Task: estimate the DFT-LDA result for ordered Zr0.5Ti0.5Si in Pmc21.
Answer: DOS within ~0.2 eV of EF 0.295 states/eV per atom

Q: What does r²SCAN give for the ordered W0.5Mo0.5Ge0.5Si1.5 (010) surface in Amm2 (9.1 Å thick film)?
A: The DOS within ~0.2 eV of EF is 0.435 states/eV per atom.